Simulation summary

4H-SiC, Si–Al defect pair (Si_C–Al_Si), on the quasi-cubic site of C and the quasi-cubic site of Si, net spin 1 μB at charge 0 and 0 μB at charge -1 | r²SCAN + one-dimensional multiphonon theory with HSE06 coupling (remark: the pair isn't bound at some charges; from an extrapolated curve; other routes probably dominate; such values missed their lab check badly, and real capture can be far faster) | direct MPE hole capture cross section at 300 K (initial charge -1) 1.1e-18 cm²